ordered Hf₀.₈₇₅Zr₀.₁₂₅O₂ [No. 1], (101̄) surface, a half-occupied layer of O termination above O, O, O and Hf₂O and, on the other side, a half-occupied layer of O termination above 2 O, O and Zr | DFT-r2SCAN | mean surface energy 1.43 J/m² | mean tensile surface stress averaged over directions 4.3 N/m
CaPdAgGe2 [I-4m2], (101) surface, ending in half a plane of Ca over Pd and, on the other side, ending in half a plane of Ca over Ag | DFT-r2SCAN | mean surface energy 0.97 J/m² | mean tensile surface stress averaged over directions 0.6 N/m
Ca₂Pd₂Ge [No. 43], (010) surface, Ge termination above Ca and, on the other side, Ca termination above 2 Pd | DFT-r2SCAN | mean surface energy 1.11 J/m² | mean tensile surface stress averaged over directions 1.1 N/m
Be₂SnSiAs₄ [No. 82], (101) surface, Be termination above As and Sn and, on the other side, As termination above Be and As | DFT-r2SCAN | mean surface energy 1.07 J/m² | mean tensile surface stress averaged over directions 1.0 N/m
ordered Ba₀.₂₅Sr₀.₅Ca₀.₂₅ [No. 225], (100) surface, 2 Sr termination above BaCa and, on the other side, BaCa termination above 2 Sr | DFT-r2SCAN | mean surface energy 0.39 J/m² | mean tensile surface stress averaged over directions 0.5 N/m
BaNiSn₃ [No. 107], (001) surface, a half-occupied layer of Ba termination above Sn and, on the other side, a half-occupied layer of Ba termination above Ni | DFT-r2SCAN | mean surface energy 0.84 J/m² | mean tensile surface stress averaged over directions 0.1 N/m
TiPdAl [No. 194], (101̄0) surface, PdAl termination above 2 Ti | DFT-r2SCAN | mean surface energy 2.07 J/m² | mean tensile surface stress averaged over directions 3.2 N/m
B2 ZrRu, (111) surface, Ru termination above Zr and, on the other side, Zr termination above Ru | DFT-r2SCAN | mean surface energy 2.59 J/m² | mean tensile surface stress averaged over directions 2.5 N/m